Simulation summary

When the (101) surface of Hg2Zn2TeS3 (C2) is calculated with r2SCAN+rVV10, the surface energy σ is 0.4 J m⁻².